Calculations on the reaction SiH2N(C(CH3)(NCH(CH3)2))(CH(CH3)2)* → SiHN(C(CH3)(NCH(CH3)2))(CH(CH3)2)* + H* on Ni/Si-terminated NiSi(111) with optB88-vdW//rev-vdW-DF2 (remark: the same calculation in rev-vdW-DF2 missed its lab check; the surface itself rearranges) yield an E_a from the adsorbed reactant of 0.31 eV.